Computed values

formula; space group; system; theory; remark; result
H-covered Ge(001)-2×1; -; reaction GeH3(g) + H* → GeH4(g) (abstraction by a radical) at a surface Sn atom next to Ge, 2.56 nm² cell; HSE06-D3(BJ)//r2SCAN+rVV10; "r2SCAN+rVV10 missed its lab check on barriers; no saddle was found"; overall energy barrier including desorption (largest rise from any state to a later one) 0.24 eV
a bilayer of ZrSSe (Se-Zr-S from the bottom) on SnSe2 in AbC AcB stacking; -; sites lettered from the bottom, anions in capitals, strained to a common lattice; DFT (LDA); not checked against measurements; "valence-band maximum (VBM) vs. vacuum above the slab -5.826 eV; CB edge position vs. top vacuum level -5.379 eV"
W; Pm-3n; Mo on W's site, the lowest of the inequivalent sites; optB86b-vdW on r2SCAN geometries; not checked against measurements; solution energy of Mo relative to bulk Mo 0.07 eV
MoP; P-6m2; Ag hopping between interstitial positions; optB86b-vdW on r2SCAN geometries; not checked against measurements; "activation energy for migration within the (001) plane 0.93 eV; migration barrier in all three dimensions 1.65 eV; highest saddle-point energy along the Ag diffusion path relative to bulk Ag 8.18 eV"
the aqueous oxidation of the Si-Si bond of SiH2(SiH3)-SiH3 (a cluster model of silicon) by HO2⁻; -; no further explicit waters, etchant at 1 mol/L, multistep oxidation; LC-ωPBE-D3(BJ)/SMD//B3LYP-D4; "this method missed its lab check; with so few waters the barrier may be far off"; "Gibbs free energy barrier at 25 °C (largest rise from the reactants or any preceding minimum) 45.4 kJ/mol; decadic logarithm of the Eyring–Polanyi rate per bond in s⁻¹ at 25 °C with etchant at 1 mol dm⁻³ 4.8"
amorphous mixed oxide of indium, gallium and zinc in the atomic proportions 1:4:1; -; "Ga atom (with a share of the trapped electrons; neighbours O at 1.85, 1.91 and 1.92 Å; nearest metal Ga at 2.37 Å; 1.66 Å from the defect) at an O vacancy holding one H (charge -1; as H on metal; the missing O was bonded to 3 Ga; nearest metals Ga at 1.7 Å, Ga at 1.7 Å, Ga at 1.7 Å, Ga at 3.5 Å and Ga at 3.7 Å)"; LAK ΔSCF on r2SCAN geometries; "not checked against measurements; a learned potential made the glass; metals trap two of the electrons, and in HSE06 such forms are almost never as stable as charge +1; without the cell's charged background, about 0.2 eV higher per unit of positive charge"; Ga 2p BE shift vs. mean Ga BE of the defect-free film -0.64 eV
α-Al2O3; -; F_O–V_O center, total magnetic moment 1 μB for q = 0 and 0 μB for q = -1; DFT-r2SCAN; such values missed their lab check; "Franck–Condon energy E_FC in final charge state 0, from the ground-state geometry of initial charge state -1 1.32 eV; Huang–Rhys S of the final charge state 0 after a vertical transition at the geometry of charge state -1 20; effective phonon energy ħΩ in charge state 0, along the 0/-1 configuration coordinate 58 meV; Franck–Condon energy E_FC in final charge state -1, from the ground-state geometry of initial charge state 0 1.28 eV; Huang–Rhys S of the final charge state -1 after a vertical transition at the geometry of charge state 0 19; effective phonon energy ħΩ in charge state -1, along the 0/-1 configuration coordinate 59 meV"
breaking of the Si-O bond in Si(OH)3-OH with HF2⁻ as the aqueous etching species; -; 2 additional explicit H₂O, etchant at 1 mol L⁻¹, associative reaction path; DLPNO-CCSD(T)/CBS//B3LYP-D4 plus ωB97M-V/SMD solvation; this method missed its lab check; "ΔG of the reactant complex vs. separated reactants (25 °C) 4.0 kJ/mol; G(TS1) − G(separated reactants) for Si–F formation at 25 °C 43.1 kJ/mol; ΔG(INT) vs. separated reactants (adduct, 25 °C) 24.2 kJ/mol; Gibbs free energy of TS2 (Si–O bond cleavage with H transfer) relative to the separated reactants at 25 °C 42.6 kJ/mol; G_rel of the product complex (25 °C, reference: infinitely separated reactants) -6.8 kJ/mol"
zinc-blende Al0.75Sc0.25N co-doped with 8.33% Si on the cation sublattice and 8.33% C on the anion sublattice; -; σ = 0, single SQS configuration, Al32Sc12Si4C4N44; r2SCAN+rVV10; -; "effective coordination number around N 3.8; mean bond length at N sites 1.928 angstrom; effective coordination number around C 3.8; mean bond length at C sites 1.917 angstrom"
amorphous mixed oxide of indium, gallium and zinc in the atomic proportions 2:1:3; -; 90 O atoms, defect-free quenched configuration #6; DFT-r2SCAN; "not checked against measurements; a learned potential made the glass"; mean initial-state O 1s BE shift of the 3 atoms with 4 Zn nearest neighbors (vs. the overall O mean) -0.18 eV
amorphous indium zinc oxide with an atomic In:Zn ratio of 1:5; -; "O atom (bonded to 4 Zn; 3.82 Å from the defect) at interstitial H (charge -1; as a hydroxyl; nearest metals Zn at 2.3 Å, Zn at 2.5 Å, Zn at 2.5 Å, Zn at 2.5 Å and In at 2.8 Å)"; HSE06 on r2SCAN geometries; "such values missed their lab check; a learned potential made the glass; it may ionize in a larger cell; metals trap two of the electrons, and in HSE06 such forms are almost never as stable as charge +1; includes a lasting rearrangement of the glass"; ¹⁷O quadrupole coupling constant (C_Q) -2.07 MHz
3C-GaP; -; Sc_Ga defect, charge state 0; DFT-r2SCAN; -; "q_Bader(P) averaged over 4 atoms 2.5 Å from the defect center -1.03 e; q_Bader(Ga) averaged over 11 atoms 3.9 Å from the defect center 0.80 e; q_Bader(P) averaged over 4 atoms 4.5 Å from the defect center -0.80 e; Bader charge of one Ga atom 5.4 Å from the defect center 0.80 e"